Calculated properties

## AlN(0001) surface with 3/4 ML NH2 and 1/4 ML NH3 atop Al, after substitution of F for 6.0 NH2 per nm², periodic surface cell, 1.00 nm² in area
r2SCAN+rVV10 results
remark: the polar slab has an unscreened field
vacuum potential energy step change from the unmodified surface, relative to the deep-slab potential: 0.94 eV

## a-SiO2 (4.1 Si-CH3/nm²), surface C atom (bonded to 3 H, and to F of the adsorbate; 1.4 Å below the adsorbate-free surface's top heavy atom) beside reacted XeF2 (split into Xe (with no bond to the surface), CH3F (with CH3 from the slab, with no bond to the surface) and F (on Si)), areal coverage of 0.69 per square nanometer
r2SCAN ΔSCF on r2SCAN+rVV10 geometries results
remark: its lab check passed, but had no case like this; one small patch, and a learned potential made the glass; other products may be lower
C 1s core ionization energy (relative to the vacuum level of the surface with no adsorbate, calibrated using one experimental peak): 291.90 eV